r2SCAN+rVV10 run on single O atom adsorbed on Cu(100) finished: shortest distance to an Cu atom at the most stable adsorption site = 1.96 angstrom, perpendicular height over the clean surface's highest atom, in the most favorable site = 0.84 angstrom, q_Bader at the most stable adsorption site = -1.08 e, absolute value of the Hirshfeld-projected spin moment on the adatom, most stable site = 0.00 Bohr magnetons